Calculated properties

Ti$_6$ZrSi$_4$ [#166] / DFT-r2SCAN / mean density of states in a window of roughly ±0.4 eV centred on E$_F$: 0.915 states/eV per atom